Simulation summary

crystal  space group  functional  remark  mixing energy relative to Ag$_{3}$AuSe$_{2}$ and Ag$_{3}$AuTe$_{2}$ in the R32 structure [meV atom⁻¹]
Ag$_{3}$AuTeSe  #146  mBEEF  doubtful: it includes the strain energy of another functional's geometry  -8.517